Calculated properties

[PBEsol+D3(BJ)] CaGa2Se2Te2 in C2 (remark: doubtful): me* = 0.27 m_0
[r²SCAN] ZnO in I4cm, -4.5% biaxial strain in (110), no Poisson relaxation: strain energy Es = 57.32 meV atom⁻¹, mean in-plane stress σ∥ (positive = tensile) = -16.59 GPa
[HSE06] Ca2CoZnO2Se2 in P3m1 (remark: not the ground state): calculated band-gap energy = 2.35 eV
[HSE06] BaSnN2 in I-42d: lowest zone-centre optic mode frequency (negative when imaginary) = 97.91 cm^-1
[r²SCAN+rVV10] ZnIn2SnN4 in I-4, [100], [001] shear strain component = +2.25% (remark: doubtful: the gap is so narrow that the bands may be crossed or inverted): calculated minimum direct energy gap = 0.021 eV
[WC] Ta3VN2 in P3m1 (remark: doubtful: it includes the strain energy of another functional's geometry): E_f = -0.94 eV per atom
[PBEsol] CsRbK2Se2 in P4mm: me* = 0.27 m_0
[r²SCAN] ZnGa2STe2Se in P1 (remark: without LO-TO splitting): highest Γ-point phonon frequency = 318 cm^-1
[r²SCAN] TaO in R-3m: density = 14.89 g/cm^3, mean distance to the closest neighbouring atom = 2.286 Å, lattice constant a = 2.802 Å, c-axis length = 9.690 Å, average distance from the Ta site to its 6 nearest neighbors = 2.286 Å
[HISS] Pd2AsTe in P-6m2: V/N = 19.2 Å^3/atom
[r²SCAN] Ta2Mo in C2/m: bulk resistivity at room temperature = 13.3 uOhm cm
[PBEsol+DMFT] ZrNi2P2 in I4/mmm, biaxial ε∥ = +1%, (100) plane: largest persistent d-electron local moment in the paramagnet = 0.022 Bohr magnetons, largest instantaneous d-shell magnetic moment = 0.954 Bohr magnetons, quasiparticle mass renormalization = 1.081
[DD-r²SCANH] HgHfF6 in R-3: calculated minimum direct energy gap = 9.892 eV
[PBEsol] BSi2As in I-42d (remark: without LO-TO splitting): highest Γ-point phonon frequency = 742 cm^-1
[rev-vdW-DF2] LiGaSeS in I212121: me* = 0.28 m_0
[HSE06] Sc4O2SbTe in P-6m2 (remark: doubtful: it includes the strain energy of another functional's geometry): E_f = -1.79 eV per atom
[SevenNet-l3i5 (machine-learned potential)] LaCoAl4Ge2 in R-3m: lowest zone-centre optic mode frequency (negative when imaginary) = 65.54 cm^-1
[PBEsol+DMFT] TaNb2CN2 in Cm: calculated band-gap energy = 0.00 eV
[MACE-MPA-0 (machine-learned potential)] Y3GaO in Pm-3m: E_f = -1.48 eV per atom
[LDA] TiTaAlC in P-6m2 (remark: doubtful: it includes the strain energy of another functional's geometry): relative total energy (P63mc phase taken as zero) = 0.83 meV atom⁻¹
[HSE06] PbCd4Se5 in Imm2: calculated minimum direct energy gap = 2.160 eV
[HSEsol] CaCu2InS4 in I-42m: V/N = 19.3 Å^3/atom
[HSE06] AgCuZnSiSe4 in I-4, biaxial ε∥ = +0.5%, (100) plane: c-axis length = 11.76 Å, density = 5.235 g/cm^3, mean distance to the closest neighbouring atom = 2.385 Å, shortest bond length from Si to its first coordination sphere = 2.300 Å, largest Si–ligand distance in the first coordination shell = 2.301 Å, out-of-plane strain normal to (100) = -0.630 %
[SCAN+rVV10] Mg3CuAl3Ge2 in P-62m: calculated band-gap energy = 0.00 eV